Compound & Space group & Functional & Computed least direct gap [eV] \\
\hline
Na2PtO2 & Immm & r²SCAN & 2.30 \\